1. monoclinic ZrO2 [P21/c], Ge on Zr's site next to Y on Zr's site, charge -1: r2SCAN Bader charge of O (one atom 0.8 Å from the defect's centre) -1.33 e, Bader charge of O (one atom 2.2 Å from the defect's centre) -1.31 e, Bader charge of O (one atom 2.4 Å from the defect's centre) -1.31 e, Bader charge of O (one atom 2.5 Å from the defect's centre) -1.38 e, Bader charge of Zr (one atom 2.9 Å from the defect's centre) 2.65 e, Bader charge of O (mean over 2 atoms 3.0 Å from the defect's centre) -1.35 e
2. Al₂O₃(0001) (α phase, clean surface), surface O atom (bonded to 3 Al, and to C of the adsorbate; 0.1 Å below the adsorbate-free surface's top heavy atom) beside intact adsorbed CH2, 0.73 nm⁻² coverage: r2SCAN on r2SCAN+rVV10 geometries Bader charge of O (ground state) -1.41 e, Bader charge of O (with the core hole, counting its charge) -0.83 e
3. clean (001)-oriented monoclinic HfO₂ surface, O atom (bonded to H and O, and to Hf of the surface) of intact adsorbed H2O2, 0.95 nm⁻² coverage: r2SCAN on r2SCAN+rVV10 geometries (remark: the surface is metastable, as it has a lower form; at best metastable, as a reacted form is lower; a bond of the surface opens; less sure, as electrons probably drifted into a level that the hole pulls down) Bader charge of O (with the core hole, counting its charge) -0.54 e, adsorbate's gain of Bader electrons with the core hole (which overstates the charge transfer) 0.30
4. (010)-oriented β-Ga₂O₃ with a hydroxylated surface (terminal OH: 5.8 × 10¹⁴ cm⁻², bridging OH: 5.8 × 10¹⁴ cm⁻²), surface O atom (bonded to H, and to Sn of the adsorbate; accepting an H bond from O; 0.5 Å above the adsorbate-free surface's top heavy atom) beside the adsorbed product of the step O-Sn(NMe2)3* + H2O → O-Sn(NMe2)2(OH)* + HNMe2 (earlier: Sn(NMe2)4 binds at O-H and loses NMe2 as HNMe2), 0.73 nm⁻² coverage: r2SCAN on r2SCAN+rVV10 geometries (remark: the product may have lower forms) Bader charge of O (ground state) -1.29 e, Bader charge of O (with the core hole, counting its charge) -0.80 e